NbCo₂Ag (P4/mmm, #123) (ordered P4/mmm structure with 67% unlike-atom pairs) was studied in r2SCAN, where its mass density equals 9.890 g cm⁻³ and its average nearest-neighbour interatomic distance equals 2.609 Å.

Ga₂Sn₄BiAs (P1, #1) was studied in PBEsol, where its mass density equals 6.012 g cm⁻³, its average nearest-neighbour interatomic distance equals 2.680 Å, its unit cell dimension a equals 7.668 Å, its cell parameter along the b axis equals 7.682 Å and its cell parameter along the c axis equals 8.909 Å.

Within r2SCAN, Fe₅Ga (P-3m1, #164) is found to have a mass density of 8.049 g cm⁻³, an average nearest-neighbour interatomic distance of 2.474 Å, a unit cell dimension a of 4.067 Å, a cell parameter along the c axis of 5.025 Å and a mean distance between the gallium site and the 8 closest atoms of 2.519 Å.

Within r2SCAN, Hf₆SnBi₂ (P-62c, #190) is found to have a mass density of 13.02 g cm⁻³, an average nearest-neighbour interatomic distance of 2.927 Å, a unit cell dimension a of 7.705 Å and a cell parameter along the c axis of 7.978 Å.

Pt₄CoAl₅ (P4/mmm, #123) was studied in PBEsol, where its mass density equals 11.78 g cm⁻³, its average nearest-neighbour interatomic distance equals 2.599 Å, its unit cell dimension a equals 2.945 Å, its cell parameter along the c axis equals 15.83 Å and its average distance from the Pt site to the atoms in its nearest-neighbour shell equals 2.749 Å.

Within r2SCAN, TiCo₄Ge₃ (I4/mmm, #139) is found to have a mass density of 8.538 g cm⁻³, an average nearest-neighbour interatomic distance of 2.476 Å, a unit cell dimension a of 4.114 Å, a cell parameter along the c axis of 11.53 Å and a mean distance between the cobalt site and the 8 closest atoms of 2.512 Å.

Within r2SCAN, Au₃AsSe₃ (R3c, #161) is found to have a mass density of 8.819 g cm⁻³, an average nearest-neighbour interatomic distance of 2.440 Å, a unit cell dimension a of 11.30 Å, a cell parameter along the c axis of 9.216 Å and a mean distance between the gold site and the 3 closest atoms of 2.757 Å.

NdNi₄Sn (Cmmm, #65) was studied in PBEsol, where its mass density equals 9.129 g cm⁻³, its average nearest-neighbour interatomic distance equals 2.518 Å, its unit cell dimension a equals 5.045 Å, its cell parameter along the b axis equals 8.809 Å, its cell parameter along the c axis equals 4.074 Å and its mean distance between the tin site and the 8 closest atoms equals 2.583 Å.

MoTlOF2 (P4/mmm) was studied in r2SCAN, where its mass density equals 8.034 g cm⁻³, its average nearest-neighbour interatomic distance equals 2.227 Å, its unit cell dimension a equals 4.346 Å, its cell parameter along the c axis equals 3.877 Å and its mean distance between the thallium site and the 12 closest atoms equals 2.966 Å.

In2Al4N3Sb3 (P3m1) was studied in r2SCAN, where its mass density equals 5.426 g cm⁻³, its average nearest-neighbour interatomic distance equals 2.295 Å, its unit cell dimension a equals 3.216 Å, its cell parameter along the c axis equals 25.45 Å and its average distance from the Sb site to the atoms in its nearest-neighbour shell equals 3.062 Å.

Ba₄Se₃ (R-3m, #166) was studied in PBEsol, where its mass density equals 4.663 g cm⁻³, its average nearest-neighbour interatomic distance equals 3.214 Å, its unit cell dimension a equals 4.598 Å, its cell parameter along the c axis equals 45.87 Å and its average distance from the Ba site to the atoms in its nearest-neighbour shell equals 3.247 Å.

In₇P₂AsSb₄ (R3m, #160) was studied in r2SCAN, where its mass density equals 5.380 g cm⁻³, its average nearest-neighbour interatomic distance equals 2.678 Å, its unit cell dimension a equals 4.462 Å, its cell parameter along the c axis equals 76.66 Å and its mean distance between the indium site and the 4 closest atoms equals 2.737 Å.

Within HSE06, Pb₂S₃ (P2₁/c, #14) is found to have a mass density of 6.563 g cm⁻³, an average nearest-neighbour interatomic distance of 2.627 Å, a unit cell dimension a of 8.891 Å, a cell parameter along the b axis of 6.585 Å, a cell parameter along the c axis of 9.661 Å and a ∠(a, c) of the conventional cell of 114.0 deg.

MnIrCoSn (F-43m, #216) (+2% uniaxial strain parallel to [110]) was studied in PBEsol, where its mass density equals 12.30 g cm⁻³, its average nearest-neighbour interatomic distance equals 2.632 Å, its minimum first-shell distance around Mn equals 2.629 Å, its maximum distance from Mn to its first-shell neighbors equals 2.674 Å and its mean lateral strain ε_lat equals -0.658 %.

Within r2SCAN, CaBiO₂Br (C2/m, #12) is found to have a mass density of 6.165 g cm⁻³, an average nearest-neighbour interatomic distance of 2.326 Å, a unit cell dimension a of 12.21 Å, a cell parameter along the b axis of 3.696 Å, a cell parameter along the c axis of 8.734 Å and a ∠(a, c) of the conventional cell of 99.23 deg.

Within rev-vdW-DF2, potassium hexabromopalladate(IV) (R-3, #148) is found to have a mass density of 4.141 g cm⁻³, an average nearest-neighbour interatomic distance of 2.689 Å, a unit cell dimension a of 7.286 Å, a cell parameter along the c axis of 17.38 Å and a mean distance between the potassium site and the 6 closest atoms of 3.472 Å.

Within r2SCAN, CsBiF₄ (C2, #5) is found to have a mass density of 5.676 g cm⁻³, an average nearest-neighbour interatomic distance of 2.354 Å, a unit cell dimension a of 7.341 Å, a cell parameter along the b axis of 4.347 Å, a cell parameter along the c axis of 7.981 Å and a ∠(a, c) of the conventional cell of 106.2 deg.

Ba₃Tl₂P₄ (C2/c, #15) was studied in r2SCAN, where its mass density equals 5.603 g cm⁻³, its average nearest-neighbour interatomic distance equals 2.819 Å, its unit cell dimension a equals 14.08 Å, its cell parameter along the b axis equals 11.03 Å, its cell parameter along the c axis equals 7.210 Å and its ∠(a, c) of the conventional cell equals 90.62 deg.

ZrPt₂In (Pm-3m, #221) was studied in r2SCAN, where its mass density equals 13.38 g cm⁻³, its average nearest-neighbour interatomic distance equals 2.820 Å and its unit cell dimension a equals 6.665 Å.

Ca₂MgCu₄Ga₃ (P-4m2, #115) was studied in r2SCAN, where its mass density equals 5.217 g cm⁻³, its average nearest-neighbour interatomic distance equals 2.604 Å, its unit cell dimension a equals 4.179 Å, its cell parameter along the c axis equals 10.35 Å and its average distance from the Cu site to the atoms in its nearest-neighbour shell equals 2.496 Å.

Within PBEsol, NbTiPt₆ (P4/mmm, #123) is found to have a mass density of 17.98 g cm⁻³, an average nearest-neighbour interatomic distance of 2.771 Å, a unit cell dimension a of 3.926 Å, a cell parameter along the c axis of 7.859 Å and a mean distance between the titanium site and the 12 closest atoms of 2.771 Å.

Within r2SCAN, Ta₂W₆NbCo (Amm2, #38) is found to have a mass density of 16.73 g cm⁻³, an average nearest-neighbour interatomic distance of 2.717 Å, a unit cell dimension a of 3.190 Å, a cell parameter along the b axis of 4.483 Å, a cell parameter along the c axis of 22.44 Å and a mean distance between the cobalt site and the 8 closest atoms of 2.721 Å.

Within r2SCAN, Nb₂Au (C2/m, #12) is found to have a mass density of 11.88 g cm⁻³, an average nearest-neighbour interatomic distance of 2.793 Å, a unit cell dimension a of 10.46 Å, a cell parameter along the b axis of 3.443 Å, a cell parameter along the c axis of 6.186 Å and a ∠(a, c) of the conventional cell of 106.1 deg.

Within PBEsol, NaScSSe (R3m, #160) is found to have a mass density of 3.531 g cm⁻³, an average nearest-neighbour interatomic distance of 2.683 Å, a unit cell dimension a of 3.802 Å, a cell parameter along the c axis of 20.17 Å and a mean distance between the scandium site and the 6 closest atoms of 2.639 Å.

manganese aluminum (Pm-3m, #221) (+2.4% (001) biaxial strain) was studied in PBEsol, where its mass density equals 5.442 g cm⁻³, its average nearest-neighbour interatomic distance equals 2.534 Å, its minimum first-shell distance around Al equals 2.534 Å, its maximum distance from Al to its first-shell neighbors equals 2.534 Å and its lattice strain perpendicular to the (001) planes equals -3.709 %. Measurements on unstrained MnAl (τ (L1_0), P4/mmm) find a density of 5.2 g/cm³.

Within r2SCAN+D3(BJ), Hf3TiO8 (Pm-3m) is found to have a mass density of 9.616 g cm⁻³, an average nearest-neighbour interatomic distance of 2.134 Å, a unit cell dimension a of 4.971 Å and a mean distance between the oxygen site and the 3 closest atoms of 2.149 Å.

Within r2SCAN, BeCu4S5 (R3m) is found to have a mass density of 4.220 g cm⁻³, an average nearest-neighbour interatomic distance of 2.196 Å, a unit cell dimension a of 3.578 Å, a cell parameter along the c axis of 45.09 Å and a mean distance between the copper site and the 4 closest atoms of 2.230 Å.

SrVB₄ (P6/mmm, #191) was studied in r2SCAN, where its mass density equals 4.854 g cm⁻³, its average nearest-neighbour interatomic distance equals 2.052 Å, its unit cell dimension a equals 3.064 Å, its cell parameter along the c axis equals 7.652 Å and its mean distance between the vanadium site and the 12 closest atoms equals 2.327 Å.

Cd2Zn3S3Se2 (R-3m) was studied in r2SCAN, where its mass density equals 5.945 g cm⁻³, its average nearest-neighbour interatomic distance equals 2.620 Å, its unit cell dimension a equals 3.751 Å, its cell parameter along the c axis equals 46.42 Å and its mean distance between the zinc site and the 6 closest atoms equals 2.600 Å.

Pt6FeIr (P-3m1) was studied in r2SCAN, where its mass density equals 19.66 g cm⁻³, its average nearest-neighbour interatomic distance equals 2.722 Å, its unit cell dimension a equals 5.502 Å, its cell parameter along the c axis equals 9.140 Å and its mean distance between the platinum site and the 12 closest atoms equals 2.769 Å.

CH₄Bi₂O (P-42₁m, #113) (P = 3 GPa) was studied in r2SCAN+D3(BJ), where its mass density equals 5.164 g cm⁻³, its average nearest-neighbour interatomic distance equals 1.370 Å and its mean distance between the bismuth site and the 2 closest atoms equals 2.137 Å.

Sc₅In₃ (Cmmm, #65) was studied in PBEsol, where its mass density equals 5.333 g cm⁻³, its average nearest-neighbour interatomic distance equals 2.999 Å, its unit cell dimension a equals 6.971 Å, its cell parameter along the b axis equals 10.14 Å, its cell parameter along the c axis equals 5.014 Å and its mean distance between the scandium site and the 12 closest atoms equals 3.212 Å.